Computed values

Task: estimate the DFT (LDA) result for the point defect Cl_F (next to 1 Ga) in weberite-type GaAg2MgF7 (1 in every 28 substituted) (remark: doubtful: it includes the strain energy of another functional's geometry).
Answer: substitution energy 1.26 eV

Task: estimate the optB88-vdW result for the point defect As_Bi in eulytine-type Bi4Ge3O12 (1 in every 8 substituted) (remark: doubtful: it includes the strain energy of another functional's geometry).
Answer: substitution energy 0.87 eV

Task: estimate the r2SCAN+rVV10 result for Au substituting for Ag in SrPtAgGa2 [Cmme] (1 in 6).
Answer: substitution energy -0.75 eV

Q: What does PET-OMat-S+D3(BJ) (machine-learned potential) give for the point defect Al_Cd in triclinic ordered Cd0.25Zn0.75Te [P1] (1 in every 4 substituted)?
A: The substitution energy is 0.36 eV.

Task: estimate the DFT-r2SCAN result for the point defect Pb_Ti in monoclinic TiSrF5 [C2/c] (1 in every 4 substituted).
Answer: substitution energy 3.61 eV

Task: estimate the r2SCAN+D3(BJ)-ATM result for the point defect Ti_In in tetragonal InAg2BSe4 [I-4] (1 in every 4 substituted) (remark: doubtful: it includes the strain energy of another functional's geometry).
Answer: substitution energy -0.95 eV

Task: estimate the DFT-PBEsol result for the point defect Cl_N (site 2 of 2) in trigonal Nb8CN3 [P-3m1] (1 in every 12 substituted).
Answer: substitution energy 4.66 eV

Q: What does DFT-PBEsol give for the point defect Sn_Ge (site 1 of 2) in Ge-III (1 in every 48 substituted)?
A: The substitution energy is 0.25 eV.

Task: estimate the DFT-r2SCAN result for vanadium at the Ti position in rhombohedral TiAg3F7 [R3m] (1 in every 4 substituted).
Answer: substitution energy 3.01 eV

Task: estimate the PET-MAD-S 1.6 (machine-learned potential) result for Ti substituting for Ta (site 1 of 2) in 4Hc-TaSe2 [P63mc] (1 in 16) (remark: doubtful: it includes the strain energy of another functional's geometry).
Answer: substitution energy -0.54 eV

Q: What does DFT-r2SCAN give for the point defect Zn_Ge (site 3 of 3) in orthorhombic AgPt3La2Ge4 [C222] (1 in every 12 substituted)?
A: The substitution energy is 0.63 eV.

Task: estimate the DFT (LDA) result for Ni substituting for Mg in Mg2Sc6O [Fm-3m] (1 in 8) (remark: doubtful: it includes the strain energy of another functional's geometry).
Answer: substitution energy 0.28 eV